formula & space group & system & measured & method & remark & result \\
\hline
tetragonal AsIn$_2$P & No. 115 & - & - & rSCAN & - & computed bandgap energy 0.28 eV \\
tetragonal CsF$_6$Rb$_2$Sc & No. 87 & - & - & PBE0 & - & computed bandgap energy 8.80 eV \\
BrCl$_2$CsPb perovskite & No. 123 & - & - & GGA-PBEsol & doubtful & direction-averaged optical dielectric constant 4.235; mean long-wavelength refractive index 2.058 \\
orthorhombic Fe$_3$Ni$_5$Pt$_8$ & No. 38 & - & - & r²SCAN & doubtful: it includes the strain energy of another functional's geometry & ΔE$_f$ -0.21 eV atom⁻¹ \\
Zr2PtZn & P4mm & - & - & MACE-MPA-0 (machine-learned potential) & - & K$_0$ 126 GPa \\
Br$_3$Cr & - & 2D form, in-plane strain: +1.5%, biaxial & - & GGA-PBE & - & net magnetization 0.75 μB/atom \\
orthorhombic C$_2$Cd$_3$Te$_2$Zn$_3$ & No. 35 & under biaxial strain of +3.6% in the (001) plane, other dimensions fixed & - & GGA-PBE & doubtful & density of states N(E) averaged over approximately E$_F$ ± 0.2 eV 0.237 states/eV per atom \\
monoclinic C$_8$HfTi$_5$W$_2$ & No. 12 & applied [010]–[001] shear of +1.12% & - & r²SCAN & - & density of states N(E) averaged over approximately E$_F$ ± 0.4 eV 0.247 states/eV per atom; strain energy E$_s$ 0.904 meV atom⁻¹; τ$_{shear}$ 2.460 GPa \\
cubic AlAs$_4$B$_3$ & No. 215 & - & - & HSE06@PBE & - & computed bandgap energy 1.57 eV \\
cubic YZr$_3$ & No. 221 & - & - & revPBE & - & ⟨v$_F$⟩ 3.372 10⁵ m/s \\
WReSe4 & Pm & - & - & PBE+D3(BJ) & - & ρ 9.412 g/cm³; average nearest-neighbor distance ⟨d$_{NN}$⟩ 2.522 Å; unit-cell parameter a 5.890 Å; lattice constant b 3.228 Å; unit cell dimension c 12.81 Å; β (conventional cell) 96.33 degrees \\
monoclinic GePb$_4$Sn$_3$ & No. 3 & ε_[001] = +1%, uniaxial & - & PET-OMat-S (machine-learned potential) & - & cell volume per atom 38.4 Å³ per atom \\
Ce2YLuO6 & P3m1 & - & - & GGA-PBEsol & - & ρ 7.687 g/cm³; average nearest-neighbor distance ⟨d$_{NN}$⟩ 2.271 Å; unit-cell parameter a 3.697 Å; unit cell dimension c 11.68 Å; average Ce-site bond length (7 nearest neighbors) 2.420 Å \\
monoclinic HfNNbO$_3$ & No. 4 & - & - & HSE & - & computed smallest direct gap 3.901 eV \\
monoclinic AlGa$_2$InO$_6$ & No. 8 & - & - & GGA-PBE & - & unit-cell parameter a 12.52 Å; lattice constant b 3.130 Å; unit cell dimension c 6.067 Å; ρ 5.421 g/cm³; average nearest-neighbor distance ⟨d$_{NN}$⟩ 1.898 Å; β (conventional cell) 103.7 degrees \\
orthorhombic N$_2$SnZn & No. 46 & - & - & GGA-PBEsol & doubtful: it includes the strain energy of another functional's geometry & total energy with respect to the R3m-ordered phase -47.54 meV atom⁻¹ \\
tetragonal O$_6$PbSrTi$_2$ & No. 123 & - & - & GGA-PBE & doubtful & electron band mass 0.65 m0 \\
trigonal AlCaCdSi$_2$ & No. 156 & using the SrCdAlSi$_2$ cell parameters & - & GGA-PBE & - & density of states N(E) averaged over approximately E$_F$ ± 0.2 eV 0.387 states/eV per atom \\
PbRuSr2O6 & #87 & on the lattice of Sr2RuSnO6 & - & DFT-LDA & - & average nearest-neighbor distance ⟨d$_{NN}$⟩ 2.053 Å; average Pb-site bond length (6 nearest neighbors) 2.121 Å \\
hexagonal MoS$_4$Ta & No. 187 & biaxially strained by -3.6% in the (0001) plane & - & GGA-PBE & - & computed bandgap energy 0.00 eV \\
orthorhombic NiSbSn & No. 61 & - & - & GGA-PBE & - & ΔE$_f$ -0.17 eV atom⁻¹ \\
tetragonal Br$_4$K$_2$Pd & No. 123 & - & formation enthalpy -908.8 kJ/mol & RPBE & - & ΔE$_f$ -1.22 eV atom⁻¹ \\
tetragonal HfO$_6$Sr$_2$Zr & No. 123 & using the Ba$_2$HfZrO$_6$ cell parameters & - & GGA-PBE & doubtful & directionally averaged hole effective mass (harmonic mean) 1.281 m0 \\
monoclinic Mo$_4$Se$_3$Te$_5$ & No. 6 & pressure: 8 GPa & - & r2SCAN+D3(BJ) & - & cell volume per atom 21.1 Å³ per atom \\